Crystal, Symmetry, Case, Functional, Remark, Result
bare Mo(110) surface, -, "band of the in-plane vibration of H bonded to three Mo (mixed with the up-and-down vibration of H bonded to three Mo; the higher in wavenumber of 2 such; one mode per cell) at the reacting site before the step Br* + H* → HBr (earlier: HBr dissociates at a bond to H), 1.1 nm² supercell", rev-vdW-DF2, not checked against measurements, per-cell infrared absorption intensity for light polarized normal to the surface 0.4 km/mol
β-Si3N4(0001) with 6.0 NH2 and 6.0 NH per nm², -, "Si atom (bonded to 3 Cl and Si, and to N of the surface) of intact adsorbed Si2Cl6, coverage 0.67 per nm²", PBEsol ΔSCF on r2SCAN+rVV10 geometries, not checked against measurements, Si 2p3/2 core-level shift with respect to Si bound to 3 Cl and another Si in gaseous Si2Cl6 -2.62 eV
zinc-blende GeSi, F-43m, "N on Ge's site, ordered model, neutral, 1 unpaired electron, N relaxed off the site, 1e20 defects/cm³", r2SCAN + T-matrix and Boltzmann transport, "this method missed its lab check; leaves out scattering by the defect's spin or reorientation; the real, disordered material conducts heat much less well", "lattice thermal conductivity κL at room temperature in the mass-only approximation for defect scattering 85.3 W/mK; κL (300 K, defect IFC perturbation only) 46.1 W/mK"
GaN, -, "Va_Ga-Va_N, overall spin moment 0 μB when the defect charge is 0, 1 μB when it is -1", r2SCAN, a lower electronic state was found; such values missed their lab check, "E_rel (q = 0, from the q = -1 geometry) 0.91 eV; Huang–Rhys factor S for relaxation in charge state 0 from the geometry of charge state -1 42; ħω_eff, charge state q = 0, along the 0/-1 configuration coordinate 19 meV; E_rel (q = -1, from the q = 0 geometry) 1.33 eV; Huang–Rhys factor S for relaxation in charge state -1 from the geometry of charge state 0 50; ħω_eff, charge state q = -1, along the 0/-1 configuration coordinate 25 meV"